DFT results

TiSeTe (space group P3m1, No. 156), freestanding sheet, 1-layer-thick film by LDA (remark: doubtful) → E_vac − E_F 5.06 eV